Calculated properties

With r2SCAN meta-GGA, we obtain for Gd3ZnGa2Al3 (P-62m) a formation energy of -0.6 eV/atom.

With r2SCAN meta-GGA, we obtain for Nb₂Ta₄N₃ (#12) a formation energy of -1.0 eV/atom.